We ran SevenNet-l3i5 (machine-learned potential) on ruthenium nickel silicide (Ru<sub>5</sub>NiSi<sub>6</sub>) (C2/m, #12) (-2% uniaxial strain along [010]) and found that its cell volume per atom is 12.6 Å³/atom. When AlB<sub>2</sub>N<sub>2</sub>P (P3m1, #156) (at 2 GPa) is calculated with MACE-MPA-0 (machine-learned potential), the cell volume per atom is 9.6 Å³/atom.